r²SCAN+rVV10 run on Y8C3S (#166) finished: Y 4d electron count per atom (filled states) = 1.9, centroid of the occupied Y 4d PDOS (E_F = 0) = -1.95 eV, C 2p electron count per atom (filled states) = 3.3, centroid of the occupied C 2p PDOS (E_F = 0) = -2.13 eV, S 3p electron count per atom (filled states) = 4.5, centroid of the occupied S 3p PDOS (E_F = 0) = -5.28 eV
r2SCAN meta-GGA run on La6Zn5Si (Cmmm) finished: bare Drude plasma energy = 2.64 eV, minimum unscreened plasma energy over polarizations = 2.32 eV, first (lowest) plasmon energy = 12.05 eV, −ε_1/ε_2 at 633 nm = 0.29, solar absorptivity of the opaque material = 39 %, luminous transmittance T_lum for a 10 nm thin film = 23 %
r2SCAN meta-GGA run on Hf4InSnB2 (P-6m2) finished: shortest Hf–B bond length = 2.34 Å, shortest Hf–Sn bond length = 3.10 Å, shortest Hf–In bond length = 3.19 Å
r2SCAN meta-GGA run on AlMg11Y (#12) finished: elastic modulus c11 = 89.6 GPa, elastic modulus c12 = 19.8 GPa, elastic modulus c13 = 21.5 GPa, elastic modulus c22 = 83.9 GPa, elastic modulus c23 = 28.9 GPa, elastic modulus c33 = 82.6 GPa
r2SCAN meta-GGA run on Au5Cu4Ta (#123) finished: electronic density of states N(E_F) with SO coupling = 0.37 per eV per atom
r²SCAN shifted to the HSE06 gap run on TaMgLaCaO6 (#7) finished: energy at which direct absorption first reaches 1 per micrometre = 5.99 eV, calculated E_onset − E_g = 0.10 eV, energy at which direct absorption first reaches 10 per micrometre = 6.18 eV, absorption coefficient at 589 nm from direct transitions = 0.00 per μm, ideal solar cell efficiency η (thickness L = 0.5 μm, direct absorption) = 0.0 %
HSE06 hybrid DFT run on Rb3LuB2O6 (#164) finished: calculated minimum direct band gap = 4.35 eV, calculated E_g (with SOC) = 4.35 eV
r2SCAN meta-GGA run on FeSr6N5 (#193) finished: bulk modulus = 68 GPa
r2SCAN meta-GGA run on Fe4Rh3 (I4/mmm) finished: net magnetic moment μ = 2.17 μB/atom
r2SCAN meta-GGA run on Zn4Sc5La (#123) finished: imaginary part of the interband dielectric function at 3 eV = 9.8, imaginary part of the interband dielectric function at 5 eV = 6.2
r2SCAN meta-GGA run on ZrNpCe2N4 (#10) finished: net magnetic moment μ = 0.00 μB/atom
r²SCAN + spin-orbit coupling run on TiCo4Si2 (P42/mnm) finished: magnetocrystalline anisotropy coefficient = 1.19 MJ/m³, magnetic anisotropy ΔE = 0.16 meV per magnetic atom, anisotropy field = 3.5 T, magnetic hardness parameter √(K/(μ₀M_s²)) = 1.43, theoretical maximum energy product = 145 kJ/m³, spin magnetization μ₀M = 0.85 T
r2SCAN meta-GGA run on Ir2NiTe4 (#227) finished: average QTAIM atomic volume of Ir = 19.8 Å^3, average QTAIM atomic volume of Ni = 16.8 Å^3, average QTAIM atomic volume of Te = 26.2 Å^3
r2SCAN meta-GGA run on InAg2PdBa (#44) finished: volume = 24.6 Å^3/atom
r²SCAN+rVV10 run on CmTeCl (#129) finished: magnitude of the Cm spin magnetic moment with spin-orbit coupling = 6.64 Bohr magnetons, spin contribution to the total magnetic moment with SOC = 6.84 μB per formula unit
r2SCAN meta-GGA run on IrCoY (#74) finished: bare Drude plasma energy = 3.63 eV, minimum unscreened plasma energy over polarizations = 3.49 eV, first (lowest) plasmon energy = 13.48 eV, −ε_1/ε_2 at 633 nm = 0.03, solar absorptivity of the opaque material = 40 %, luminous transmittance T_lum for a 10 nm thin film = 18 %